According to r2SCAN, a (100) film of ZrNb2C2 (about 10 Å thick (on the ordered crystal's own axes)) has a mean density of states in a window of roughly ±0.2 eV centred on E<sub>F</sub> of 0.391 states/eV per atom.